DFT results

Q: What does vdW-DF3-opt2 give for GaB₅N₆ (space group #189)?
A: The volume is 9.6 Å³ per atom.

Q: What does MACE-MPA-0 (machine-learned potential) give for Sc₂Hf₂Pd₉Pt₃ (space group #139)?
A: The transverse speed of sound in a polycrystal is 2.588 km/s and the elastic Debye temperature is 339.7 K.

Task: estimate the r2SCAN meta-GGA result for CrCoPt₂ (space group #123) (remark: doubtful: the cell isn't fully relaxed).
Answer: net magnetic moment 1.35 μB per atom

Q: What does BEEF-vdW give for zinc-site silver (Ag(Zn)) in Mg₄Zn₃O₇ (space group #146) (substituted fraction x = 1/6)?
A: The net spin moment of the cell is 0.999 μB and the largest spin moment on one atom is 0.357 μB.

Task: estimate the r²SCAN+rVV10 result for MoCo₅ (10-10) (space group #189) (11.3-Å-thick slab) (remark: doubtful).
Answer: density of states within about 0.2 eV of the Fermi level 1.046 states/eV per atom, spin polarisation near the Fermi level -29.48 % and largest spin moment on one atom 1.899 μB

Task: estimate the HISS result for a (100) film of Sc3SiSe (about 15 Å thick (on the ordered crystal's own axes), with Fe for the outermost Sc).
Answer: calculated band gap 0.00 eV

Task: estimate the GGA-PBEsol result for a neutral zirconium-site vacancy (V(Zr)) in Sc₂Zr₂Ag (space group #139) (25-atom host supercell).
Answer: density of states within about 0.4 eV of the Fermi level 1.200 states/eV per atom

Q: What does SCAN give for bismuth-site lead (Pb(Bi)) in Bi₂Pd (space group #205) (substituted fraction x = 1/16) (remark: doubtful: it includes the strain energy of another functional's geometry)?
A: The substitution energy is 0.09 eV.

Q: What does HSE06 hybrid DFT give for FeCo₃Ni₂ (11-20) (space group #156) (7.4-Å-thick slab)?
A: The density of states within about 0.2 eV of the Fermi level is 0.228 states/eV per atom, the spin polarisation near the Fermi level is 20.13 % and the largest spin moment on one atom is 3.377 μB.

Task: estimate the non-SCC DFTB (tight binding) result for the (101) face of stishovite (silica) (9.0-Å-thick slab).
Answer: surface energy 1.93 J/m²
As measured, SiO2 (phase not stated) has a mean surface energy of 0.287 J/m² (surface free energy in vacuo).

Q: What does GGA-PBEsol give for gallium-site tin (Sn(Ga)) in MgPd₂Ga (space group #194) (substituted fraction x = 1/8)?
A: The density of states within about 0.4 eV of the Fermi level is 0.402 states/eV per atom.

Q: What does HSE06 hybrid DFT give for Sc₆In₂N (111) (space group #225) (10.3-Å-thick slab)?
A: The calculated band gap is 0.00 eV.

Q: What does vdW-DF-cx give for the (010) surface of CrIrNi (space group P21/m) (4.2 Å film)?
A: The work function is 4.89 eV.

Task: estimate the vdW-DF result for La₂Pt₄InSi₃ (space group #21).
Answer: density of states within about 0.4 eV of the Fermi level 0.530 states/eV per atom

Q: What does vdW-DF-cx give for silicon-site sodium (Na(Si)) in zincblende Si₀.₅Ge₀.₅ (substituted fraction x = 1/27) (remark: doubtful: it includes the strain energy of another functional's geometry)?
A: The substitution energy is 2.28 eV.

Q: What does HSE06 hybrid DFT give for a neutral magnesium-site vacancy (V(Mg)) in Mg₂AuAg (space group #123) (32-atom simulation cell, with respect to the elemental phases) (remark: doubtful: it includes the strain energy of another functional's geometry)?
A: The formation energy is 1.58 eV.

Task: estimate the GGA-PBEsol result for a slab model of the (110) surface of Fe₃PtNi₂ (ca. 7 Å thick, in the ordered crystal's own setting, outermost Fe sites occupied by Ru).
Answer: mean distance to the nearest neighbour 2.448 Å, height between the outermost atoms 5.715 Å and distance from a replaced site to the nearest atom of the rest of the film 2.460 Å

Task: estimate the HSE06 hybrid DFT result for vacancy-ordered double perovskite rubidium hafnium chloride (space group #225).
Answer: volume 30.9 Å³ per atom

Task: estimate the r²SCAN+rVV10 result for iron(II) tantalate (010) (space group #12) (5.6-Å-thick slab).
Answer: electron affinity 2.76 eV

Task: estimate the MS-PBEl result for Ba₃Ga₄Si₂ (110) (space group #12) (16.2-Å-thick slab).
Answer: density of states within about 0.2 eV of the Fermi level 0.466 states/eV per atom

Q: What does DFT-LDA give for RhSn₂ (space group #140)?
A: The density of states within about 0.2 eV of the Fermi level is 0.403 states/eV per atom.

Task: estimate the r2SCAN meta-GGA result for a neutral selenium-site vacancy (V(Se)) (7-fold site) in Na₆CoSe₄ (space group #186) (44-atom host supercell).
Answer: largest shift of a host atom 0.326 Å

Task: estimate the PET-OMAD-S (machine-learned potential) result for a neutral titanium-on-palladium antisite (Ti(Pd)) in TiPtPd (space group #62) (24-atom simulation cell, with respect to the elemental phases).
Answer: formation energy 0.51 eV

Task: estimate the r2SCAN meta-GGA result for Ag₂CdSiS₃Se (010) (space group #8) (3.9-Å-thick slab).
Answer: electron affinity 3.51 eV